Simulation summary

Calculations on VMo [#74] with hybrid DFT (HSE06) yield a volume per atom of 14 Å3/atom.
With DFT (r2SCAN), we obtain for ordered Si0.5Ge0.25Sn0.25 [#42] (external pressure of 3 GPa) a maximum distance from Sn to its first-shell neighbors of 2.592 angstrom and a relative volume change of -4.022 %.
With DFT-PBEsol, we obtain for LuScCu2O2S2 [P4mm] a lowest optical-branch frequency at the BZ center (negative for an imaginary mode) of 44.82 cm-1.
Calculations on ZnSc2ZrN4 [#82] with PET-MAD-S 1.6 (machine-learned potential) (remark: without LO-TO splitting) yield a highest phonon wavenumber at q = 0 (without LO–TO splitting) of 660 cm-1.
With r2SCAN+D3(BJ), we obtain for Pt5Se6Te4 [P3m1] (at 2 GPa) a relative volume change of -3.408 %.
With DFT (r2SCAN), we obtain for Mg2Sb3As [C2] a volume per atom of 29 Å3/atom.
With PET-OMat-S (machine-learned potential), we obtain for BaCu2As2 [#129] a lowest optical-branch frequency at the BZ center (negative for an imaginary mode) of 44.24 cm-1.
With DFT-PBEsol, we obtain for RbHgScF6 [P312] a modulus of rigidity (Hill average) of 9.26 GPa, a VRH Young's modulus of 24.84 GPa, an elastic tensor component C11 of 55.92 GPa, an elastic tensor component C12 of 37.91 GPa and an elastic tensor component C13 of 16.86 GPa.
Calculations on PdIn2 [#225] with PET-OMAD-S (machine-learned potential) (remark: without LO-TO splitting) yield a highest phonon wavenumber at q = 0 (without LO–TO splitting) of 151 cm-1.
With LMBJ, we obtain for ordered Hg0.5Cd0.5S0.5Se0.5 [#186] an electron band mass of 0.13 m0.
With TPSSh, we obtain for TlNaAg2Se2 [#164] (fixed KNaAg2Se2 cell) a calculated Eg (direct) of 0.495 eV.
With r2SCAN+D3(BJ), we obtain for CsKSe [#216] (fixed CsKS cell) a calculated energy band gap of 2.4 eV.
Calculations on Al5As2P3 [R3m] with hybrid DFT (HSE06) yield an electron band mass of 0.32 m0.
With DFT-PBEsol, we obtain for NbWMo4 [#156] a mean density of states in a window of roughly ±0.2 eV centred on EF of 0.488 states/eV per atom, a modulus of rigidity (Hill average) of 123.4 GPa, a VRH Young's modulus of 321.4 GPa, an elastic tensor component C11 of 428.0 GPa, an elastic tensor component C12 of 180.5 GPa and an elastic tensor component C13 of 203.7 GPa.
With TM, we obtain for PdPtS2 [#98] a volume per atom of 18 Å3/atom.
With DFT-PBEsol, we obtain for Nb3CoAl3Ga2 [#189] a lowest optical-branch frequency at the BZ center (negative for an imaginary mode) of 119.9 cm-1.
Calculations on LuAl2Si2 [P-3m1] (-0.8% biaxial strain in the (0001) plane) with DFT (r2SCAN) yield a volume per atom of 19 Å3/atom.
Calculations on MgScIrPt [#99] with TM yield a (ρλ)_c of 19.38 10⁻¹⁶ Ω m².
Calculations on ZnCd2STe2 [C222] with DFT (LDA) yield a volume per atom of 25 Å3/atom.
Calculations on SrHgAsI [#166] with rVV10 yield a formation energy from the elements of -1.0 eV atom⁻¹.
Calculations on BaPdCuGa [#160] (under biaxial strain of -3% in the (0001) plane) with DFT-PBEsol yield a mean density of states in a window of roughly ±0.2 eV centred on EF of 0.618 states/eV per atom, a mean magnitude of the group velocity on the Fermi surface of 5.160 10⁵ m/s and an average in-plane stress (tensile positive) of -4.387 GPa.
Calculations on Sc4Ru3Ir [#229] with DFT (r2SCAN) yield a longitudinal sound speed in the polycrystalline material of 5.417 km/s, a transverse wave speed cT in a polycrystalline solid of 2.830 km/s and a ΘD (elastic) of 370.9 K.
With SG4, we obtain for Ba2AsI [R-3m] (remark: doubtful) a harmonic mean of the directional hole effective masses of 1.110 m0.
Calculations on HfWCS [#187] with PET-MAD-S 1.6 (machine-learned potential) yield a bulk modulus B of 171 GPa.